DFT results

Compound  Space group  Case  Method  Remark  Result
NiAl(110) (clean surface)  -  F atom (bonded to C; one of 6 alike) of intact adsorbed hexafluoroacetylacetone (enol), coverage 1.08 per nm²  RPBE ΔSCF on r2SCAN+rVV10 geometries  its lab check passed, but had no case like this  F 1s core-level binding energy (CLBE, Fermi-level reference, aligned to one measured peak) 687.46 eV
monoclinic Ga2O3  -  C at an interstitial site, net spin 1 μB at charge +3 and 0 μB at charge +2, in a metastable form at charge +3  DD-r2SCAN + one-dimensional multiphonon theory with HSE06 coupling  one charge is never the lowest (negative U); one vibration describes it poorly; the host also self-traps holes; the repulsion is overstated; such values missed their lab check badly, and real capture can be far faster  hole capture cross-section σp at 300 K via direct multiphonon emission, defect charge q = +2 before capture 1e-23 cm²
CH2N on Si-terminated TaSi2(10-12)  -  -  rev-vdW-DF2  the surface itself rearranges  closest C(ads)–Ta(surf) contact 2.35 Å; closest N(ads)–Si(surf) contact 1.81 Å; closest N(ads)–Ta(surf) contact 2.18 Å; carbon–hydrogen bond length in the adsorbate 1.10 Å; carbon–nitrogen bond length in the adsorbate 1.40 Å
hexagonal Ti5Si3  P63/mcm, #193  N-on-Si substitution  DFT (PBEsol)  not checked against measurements  E_f − E_f,min for N sites, Ti-rich limit bounded by zero native defect formation energy 2.26 eV; E_f − E_f,min for N sites, Si-rich limit bounded by zero native defect formation energy 4.62 eV; ΔEf relative to the most stable N site (midpoint chemical potentials) 3.44 eV
c-C5* → CCCCC* step on the Ru (0001) facet  -  ring-C5: a ring of bare carbon atoms  harmonic transition-state theory on RPBE//rev-vdW-DF2  -  log10 of the forward rate constant in s⁻¹ at 200 °C 9.4; log10 of the forward rate constant in s⁻¹ at 300 °C 10.1; log10 of the forward rate constant in s⁻¹ at 400 °C 10.6; lg(k_rev/s⁻¹) at 300 °C -4.2
monoclinic (P21/c) Hf0.5Zr0.5O2 with Be on 3.12% of the cation sites and compensating vacancies on 1.56% of the O sites  -  clamped to the polar phase's (001) plane at -2% biaxial strain, in its own lowest orientation, one quasi-random Zr16Hf15BeO63 cell  HSE06 on r2SCAN+rVV10 geometries  not checked against measurements  theoretical band gap (counting any defect levels) 5.3 eV
hydroxylated (101) surface of α-cristobalite SiO2 with 4.9 single silanol groups nm⁻²  -  etch step (*O)3Si(OH) + HF(g) → (*O)2SiF(OH) + *OH (HF breaking the Si-O back bond), 1.63 nm² cell  rev-vdW-DF2//r2SCAN+rVV10  r2SCAN+rVV10 missed its lab check on barriers; a higher saddle may lie on the way  forward activation barrier starting from the adsorbed reactant 1.33 eV; saddle-point energy relative to the separated reactants 0.68 eV; backward reaction barrier 0.43 eV
removal of one neutral bromine atom from gaseous WClBr⁻ to leave WCl⁻  -  -  ωB97M-V//ωB97X-D3(BJ)  not checked against measurements; includes a large, rough spin-orbit shift; a ground state's spin is unsure; the ion may have a lower form  energy change on dissociation at 0 K 4.05 eV
the gas-phase dissociative ionization e⁻ + SnO(OH)2 → SnO(OH)⁺ (rearranged) + OH + 2 e⁻  -  -  PBE0-D3(BJ)//ωB97X-D3(BJ)  not checked against measurements  minimum energy thermochemically required for the reaction at 0 K 11.57 eV
isolated neutral Cr–Re diatomic system  -  lowest electronic state found  scalar-relativistic r2SCAN  -  highest occupied molecular orbital energy at a separation of 0.3 Å -5.15 eV; highest occupied molecular orbital energy at a separation of 0.35 Å -6.32 eV; highest occupied molecular orbital energy at a separation of 0.4 Å -4.83 eV; highest occupied molecular orbital energy at a separation of 0.45 Å -3.69 eV; highest occupied molecular orbital energy at a separation of 0.5 Å -3.49 eV; highest occupied molecular orbital energy at a separation of 0.6 Å -2.50 eV
scission of the germanium–oxygen bond in Ge(OH)3-OSiH3 (a molecular model for the oxide of SiGe) by HF in water  -  3 further explicit waters, etchant at 1 mol/L, associative path  ωB97M-V/C-PCM//B3LYP-D4  this method missed its lab check; the change with temperature is unreliable  per-bond log10 TST rate (rate in s⁻¹) for 1 M etchant at T = 80 °C 5.5
wurtzite GaN  -  Au at an interstitial site, in its lowest form at each charge  HSE06 hybrid DFT  not checked against measurements  relaxation volume for q = +2, EF at the VBM 25.0 Å3; relaxation volume ΔV_rel of the +2 charge state, Fermi energy at the conduction band edge 37.2 Å3; ∂E^f/∂ε_biax, (001) plane, tensile ε > 0, q = +2, EF = VBM -510 meV/%; minimum ∂E_form/∂ε over orientations, uniaxial tension along [100] with lateral relaxation, charge state +2, Fermi level at Ev -198 meV/%; maximum strain derivative of the defect formation energy over orientations, uniaxial tension along [100], charge state +2, Fermi level at the VBM -123 meV/%
intermediate in the aqueous cleavage of the Si-Cl bond of SiH(SiH3)2-Cl (a cluster model of silicon after a halogen's etch) by HF2⁻  -  3 further explicit waters, etchant at 1 mol/L, associative path; at this point: adduct  B3LYP-D4/C-PCM  -  length of the Si–Cl bond to the leaving group 2.592 Å; Si–F bond distance (new bond) 1.760 Å; ∠(new bond, bond to LG) 179 deg
cation–anion codoped Pca2₁ ZrO2 (Ta on 3.12% of cation sites, N on 1.56% of anion sites)  -  stress-free, one quasi-random Zr31TaO63N cell, single domain, axis 1 the long one and 3 along the polarization as counted from fluorite  DFT (PBEsol)  not checked against measurements  e33 piezoelectric coefficient -1.51 C/m2; e31 piezoelectric coefficient -1.67 C/m2; e32 piezoelectric coefficient -1.83 C/m2; e15 piezoelectric coefficient -0.29 C/m2; e24 piezoelectric coefficient 0.80 C/m2
orthorhombic Pd3Te2  Cmcm, #63  r2SCAN structure, axes a < c < b  r2SCAN + Boltzmann transport with a constant mean free path  this method missed its lab check; a component's sign depends on the scattering that is assumed; so anisotropic that a polycrystal's value can lie far from the mean  ordinary Hall coefficient R0 at 295 K in a weak field parallel to a (negative for electron-like carriers) 2.67 ×10⁻¹⁰ m³/C; weak-field ordinary Hall coefficient at 295 K with the magnetic field along the b axis 0.779 ×10⁻¹⁰ m³/C; ordinary Hall coefficient R0 in the low-field limit (T = 295 K, H ∥ c, negative for electrons) 1.64 ×10⁻¹⁰ m³/C; orientation-averaged normal Hall coefficient at 295 K (low field, negative for n-type conduction) 1.70 ×10⁻¹⁰ m³/C
twin boundary on the (22-43) plane of WC-type TaN  -  -  r2SCAN + Landauer transport  this method missed its lab check on pure metals' clean boundaries; sensitive to the cell, as the crystal has few channels  specific resistance for spin-up electrons 763 fΩ m²; spin-down channel area-specific resistance 343 fΩ m²